YWC2 (110) [Pnma, #62], film 7.2 angstroms in thickness by r2SCAN+D3(BJ)-ATM → surface energy 2.67 J/m2
InAlS2 (010) [Ima2, #46], film 18.0 angstroms in thickness by HISS (remark: doubtful: it includes the strain energy of another functional's geometry) → surface energy 0.38 J/m2
V2Sn (100) [I4/mmm, #139], film 6.5 angstroms in thickness by mBEEF (remark: doubtful: it includes the strain energy of another functional's geometry) → surface energy 2.05 J/m2
KAu3Sn3 (100) [Pmmn, #59], film 11.6 angstroms in thickness by PBEsol → surface energy 0.55 J/m2
Heusler TiCo2Al (110), film 4.1 angstroms in thickness by r2SCAN (remark: doubtful) → surface energy 2.47 J/m2
VMo4 (100) [C2/m, #12], film 6.3 angstroms in thickness by LDA (remark: doubtful: it includes the strain energy of another functional's geometry) → surface energy 3.36 J/m2
ScZrRuIr [F-43m], (110) surface, 11.4 Å film by optB88-vdW (remark: doubtful: it includes the strain energy of another functional's geometry) → surface energy 2.18 J/m2
Si2GeN4 (010) [P2_1/m, #11], film 5.9 angstroms in thickness by rSCAN (remark: doubtful: it includes the strain energy of another functional's geometry) → surface energy 2.65 J/m2
PdBiAs (001) [P2_13, #198], film 12.7 angstroms in thickness by r2SCAN → surface energy 0.59 J/m2
PbSn5Se6 (010) [C2/m, #12], film 19.0 angstroms in thickness by BEEF-vdW (remark: doubtful: it includes the strain energy of another functional's geometry) → surface energy 0.32 J/m2
Pt3Cu2 (0001) [R-3m, #166], film 10.8 angstroms in thickness by N12 (remark: doubtful: it includes the strain energy of another functional's geometry) → surface energy 1.08 J/m2
PdNiIn3 [P-3m1], (11-20) surface, 8.9 Å film by r2SCAN → surface energy 0.97 J/m2
GaSiO3 (11-20) [P-31m, #162], film 9.4 angstroms in thickness by MS-B86bl (remark: doubtful: it includes the strain energy of another functional's geometry) → surface energy 1.00 J/m2
InGa2AlP4 (11-20) [P3m1, #156], film 9.8 angstroms in thickness by r2SCAN → surface energy 0.73 J/m2
Lu2Pt [Pnma], (010) surface, 9.2 Å film by rMS-RPBEl (remark: doubtful: it includes the strain energy of another functional's geometry) → surface energy 1.18 J/m2
Ti5FeN6 [C2/m], (010) surface, 4.5 Å film by r2SCAN (remark: not the ground state) → surface energy 3.26 J/m2